Ta3W13 in #38, pressurized to 7.5 GPa by r²SCAN => maximum first-shell Ta–neighbour separation r_max 2.777 Å, relative volume variation -2.396 %
TiTaRe3 in Fmm2 by r²SCAN => maximum first-shell Ta–neighbour separation r_max 2.748 Å
Ta3Pd in #65, pressurized to 4 GPa by r²SCAN => maximum first-shell Ta–neighbour separation r_max 3.447 Å, relative volume variation -1.844 %
HfTaTeSSe2 in #6, (001) in-plane biaxial strain of +1.2% by r2SCAN+rVV10 => maximum first-shell Ta–neighbour separation r_max 2.802 Å, strain perpendicular to the (001) plane -0.620 %
TaNb2Co2Al7 in #8, +1.5% [010] uniaxial strain by r²SCAN => maximum first-shell Ta–neighbour separation r_max 2.892 Å, mean lateral strain ε_lat -0.273 %
TaVO5 in #26, (001) in-plane biaxial strain of +3% by PBEsol => maximum first-shell Ta–neighbour separation r_max 2.036 Å
TaVCo2 in #11, pressurized to 4 GPa by r²SCAN => maximum first-shell Ta–neighbour separation r_max 3.234 Å, relative volume variation -1.610 %
YTaO4 in #36 by r²SCAN => maximum first-shell Ta–neighbour separation r_max 2.123 Å
ZrTaSn2S8 in #10, (100) in-plane biaxial strain of +2.4% by r2SCAN+D3(BJ) => maximum first-shell Ta–neighbour separation r_max 2.505 Å, strain perpendicular to the (100) plane -2.261 %
Ta3Mo5 in #44, pressurized to 4 GPa by r²SCAN => maximum first-shell Ta–neighbour separation r_max 3.219 Å, relative volume variation -1.548 %
InTaO4 in #63, (001) in-plane biaxial strain of -1.6% by HSE06 => maximum first-shell Ta–neighbour separation r_max 1.888 Å, strain perpendicular to the (001) plane 1.295 %
Ta2PdS6 in #12, (001) in-plane biaxial strain of -1.5% by r2SCAN+D3(BJ) => maximum first-shell Ta–neighbour separation r_max 2.608 Å, strain perpendicular to the (001) plane 0.402 %
Ta5Mn in #65, (001) in-plane biaxial strain of -3% by r²SCAN => maximum first-shell Ta–neighbour separation r_max 3.320 Å, strain perpendicular to the (001) plane 3.326 %
TaPtTe5 in Cmcm by r2SCAN+D3(BJ) => maximum first-shell Ta–neighbour separation r_max 2.948 Å
Ta5Ru in C2/m, -0.5% biaxial strain in the (001) plane by r²SCAN => maximum first-shell Ta–neighbour separation r_max 3.329 Å, strain perpendicular to the (001) plane 0.478 %
ZrTa4Mo in #38, (010) in-plane biaxial strain of -1.5% by r²SCAN => maximum first-shell Ta–neighbour separation r_max 3.427 Å, strain perpendicular to the (010) plane 1.840 %